{"compound": "molybdenum thermal ALD on Mo(321) with Mo((CH3)3CN)2(N(CH3)2)2 in the first half-cycle and H2O in the second", "system": "doses: 10 Pa for 2 s then 100 Pa for 10 s, with 5 s purges", "method": "a mean-field microkinetic model on r2SCAN+rVV10//rev-vdW-DF2 (worse than guessing on published processes)", "remark": "this model missed its lab check; every site acts as a step edge in the model; the model has no sink for the precursor's carbon, so any that stays limits growth; saturation is unsure, as dense layers rebuild the surface; no growth of Mo, with solid C favoured; that may be false, as this functional puts deposition too far uphill; not yet steady", "net Mo growth per cycle (200 °C) [atoms/nm²]": 0.0058}